Crystal & Symmetry & System & Functional & Average C–Si bond length (3 bonds of the defect C, 64-site supercell, single k-point) [Å] \\
\hline
diamond cubic Si & Fd$\bar{3}$m, #227 & Ge–C complex ($\mathrm{Ge_{Si}}$–$\mathrm{C_{i}}$), q = -1, point group Cs & PBEsol at r2SCAN's lattice & 1.791 \\